* H-covered Si(110) surface, apart from the reacting sites, reaction SnH4(g) → SnH3* + H* (dissociative adsorption) at two bonded surface atoms (bare Si and bare Si), cell cross-section 1.25 nm² parallel to the surface: transition-state theory on HSE06-D3(BJ)//r²SCAN+rVV10 with a ωB97M-V cluster correction (remark: r2SCAN+rVV10 missed its lab check on barriers) log10 of the rate constant of crossing the barrier in s⁻¹ (from the adsorbed state, 1000 °C) 11.6